Computed values

KNi2CoO4 [Cmmm], (021) surface
functional: DFT (r2SCAN)
remark: on (021), next to Ni and O
r²SCAN co-adsorption energy of adjacent H₂ fragments: -0.10 eV

Fe8AuB8 [Immm]
functional: DFT (r2SCAN)
rigidity modulus: 144 GPa
Young's modulus E: 360 GPa

triclinic PdW₈O₂₃ [P1]
functional: hybrid DFT (HSE06)
ρ_calc: 7.20 g/cm3

triclinic NiSe₂O₇ [P1̄]
functional: r²SCAN+U+rVV10
magnetic moment: 0.00 Bohr magnetons per atom

tetragonal Ga₄Al₅Sb₉(100) surface [I4̄m2]
functional: r²SCAN+rVV10
specific surface energy: 0.74 J/m2

tetragonal LaCuSb₂(105) surface [I4/mmm]
functional: DFT (r2SCAN)
specific surface energy: 0.74 J/m2

HgTiO3 [R-3c]
functional: r²SCAN+U
B0: 204 GPa

monoclinic NaAgGaAlO₄ [Pc]
functional: hybrid DFT (HSE06)
calculated bandgap: 2.97 eV

Al4HfS8 [P2/m]
functional: DD-r²SCANH with spin-orbit coupling
smallest vertical gap relative to the band gap Eg, both from DD-r2SCANH: 0.00 eV

trigonal In₄Hf₉N₆ [P3̄m1]
functional: DFT (r2SCAN)
magnetic moment: 0.00 Bohr magnetons per atom

tetragonal ordered In₂Se₂.₅S₀.₅ [I4̄m2], silver interstitial defect (Agᵢ)
functional: r²SCAN+rVV10
remark: may include the filling of a band
binding energy of a single interstitial Ag atom: 0.46 eV

orthorhombic Tl₂TiO₅ [Pnma]
functional: hybrid DFT (HSE06)
mean atomic volume: 12.7 A^3/atom

La3CBi [Pnma]
functional: DFT (r2SCAN)
ρ_calc: 7.39 g/cm3
ΔE vs. competing phases: 6 meV/atom
E_coh per atom: 5.00 eV atom⁻¹
N(EF): 0.35 per eV per atom

monoclinic sodium tetrasilicate [P2₁/c]
functional: r²SCAN+rVV10
B0: 38 GPa

orthorhombic Mg₂Sc₂Sn₂O₉ [Pbcn]
functional: hybrid DFT (HSE06)
calculated minimum direct band gap: 5.48 eV
ρ_calc: 4.99 g/cm3
ΔE vs. competing phases: 61 meV/atom

LaRuRhH2 [C2/c]
functional: DFT (r2SCAN)
B0: 129 GPa